Compound & Space group & System & Method & Remark & Result \\
\hline
Rh$_3$IrAl$_4$ & P4/mmm, no. 123 & (110) plane strained biaxially by +2% & vdW-DF-cx & - & density of states within about 0.2 eV of the Fermi level 0.353 states/eV per atom \\
CoPtMn$_2$ & I-4m2, no. 119 & - & HSE06 & doubtful: the run may have ended in a false, metastable or unconverged electronic or spin state & density of states within about 0.2 eV of the Fermi level 0.556 states/eV per atom; spin polarisation near the Fermi level -62.00 % \\
ScSe$_3$ & Cmcm, no. 63 & +1.2% [010] uniaxial strain & LDA & - & density of states within about 0.2 eV of the Fermi level 0.194 states/eV per atom \\
Zr$_2$Ta$_3$Cr & R-3m, no. 166 & +1.2% [1-100] uniaxial strain & HSE06 & - & density of states within about 0.2 eV of the Fermi level 0.745 states/eV per atom \\
Sc$_2$CoAl$_4$Ge$_2$ & I4/mmm, no. 139 & (100) plane strained biaxially by -1.2% & HSE06 & - & density of states within about 0.2 eV of the Fermi level 0.191 states/eV per atom; energy relative to the unstrained cell 3.756 meV/atom; mean in-plane stress, positive in tension -3.088 GPa \\
HfWN & P4/nmm, no. 129 & - & LDA & - & density of states within about 0.2 eV of the Fermi level 0.400 states/eV per atom \\
TiPt$_2$Al$_5$ & I4/mmm, no. 139 & +2.4% [100] uniaxial strain & HSE06 & - & density of states within about 0.2 eV of the Fermi level 0.258 states/eV per atom; energy relative to the unstrained cell 4.716 meV/atom; uniaxial stress, positive in tension 4.160 GPa \\
Ti$_4$IrNi$_3$ & R-3m, no. 166 & (0001) plane strained biaxially by +1.6% & HSE03 & - & density of states within about 0.2 eV of the Fermi level 0.948 states/eV per atom; energy relative to the unstrained cell 4.620 meV/atom; mean in-plane stress, positive in tension 3.396 GPa \\
VReSe$_4$ & Cm, no. 8 & under an applied pressure of 4 GPa & MVS & - & density of states within about 0.2 eV of the Fermi level 0.328 states/eV per atom \\
Ca$_2$Ir$_3$As$_4$ & P4mm, no. 99 & -1.5% [001] uniaxial strain & TM & - & density of states within about 0.2 eV of the Fermi level 0.394 states/eV per atom; energy relative to the unstrained cell 1.457 meV/atom; uniaxial stress, positive in tension -1.676 GPa \\
CoAg5Al & I4mm & - & r²SCAN & - & density of states within about 0.2 eV of the Fermi level 0.338 states/eV per atom; spin polarisation near the Fermi level -22.92 %; largest spin moment on one atom 2.014 μB \\
CdAl2B6 & P6/mmm & - & LDA & - & density of states within about 0.2 eV of the Fermi level 0.100 states/eV per atom \\
Cr$_3$W$_3$Ge$_2$ & R32, no. 155 & fixed V$_3$Cr$_3$Ge$_2$ cell & MS1 & - & density of states within about 0.2 eV of the Fermi level 0.533 states/eV per atom \\
B2 scandium antimonide & - & - & rSCAN & - & density of states within about 0.2 eV of the Fermi level 1.028 states/eV per atom; mean Fermi velocity 3.155 10⁵ m/s \\
CoAu2SnIn & P3m1 & - & OFR2 & - & density of states within about 0.2 eV of the Fermi level 0.643 states/eV per atom; spin polarisation near the Fermi level -54.09 %; largest spin moment on one atom 1.157 μB \\
SrCaFeSnO6 & F-43m & - & AM05 & - & density of states within about 0.2 eV of the Fermi level 0.416 states/eV per atom; spin polarisation near the Fermi level -49.31 %; largest spin moment on one atom 2.938 μB \\
Pd$_3$S & Cmcm, no. 63 & -3% [100] uniaxial strain & HISS & - & density of states within about 0.2 eV of the Fermi level 0.165 states/eV per atom \\
Sc$_5$Co$_4$Ga & P4/mmm, no. 123 & - & vdW-DF2 & - & density of states within about 0.2 eV of the Fermi level 0.508 states/eV per atom; spin polarisation near the Fermi level 31.18 %; largest spin moment on one atom 0.705 μB \\
LiFeSe$_2$ & I-42d, no. 122 & - & PBEsol & not the ground state & density of states within about 0.2 eV of the Fermi level 0.774 states/eV per atom; spin polarisation near the Fermi level -10.92 %; largest spin moment on one atom 1.100 μB \\
Fe6PtNi & Fm-3m & +1.5% biaxial strain in the (110) plane & PBEsol & doubtful & density of states within about 0.2 eV of the Fermi level 1.100 states/eV per atom; spin polarisation near the Fermi level -55.66 % \\
Cr$_3$Hf$_4$ & I4/mmm, no. 139 & - & r²SCAN & - & density of states within about 0.2 eV of the Fermi level 1.048 states/eV per atom; spin polarisation near the Fermi level -3.49 %; largest spin moment on one atom 2.835 μB \\
Pd$_5$Cu$_3$ & P4/mmm, no. 123 & - & v2-sregTM & - & density of states within about 0.2 eV of the Fermi level 1.035 states/eV per atom \\
Cu$_5$Sn & Cmmm, no. 65 & - & AM05 & - & density of states within about 0.2 eV of the Fermi level 0.281 states/eV per atom \\
Cr$_4$NiGaC$_2$ & P-6m2, no. 187 & under uniaxial strain of +1.5% in the [11-20] direction, other dimensions fixed & PBEsol & - & density of states within about 0.2 eV of the Fermi level 1.031 states/eV per atom; energy relative to the unstrained cell 2.617 meV/atom; uniaxial stress, positive in tension 5.416 GPa \\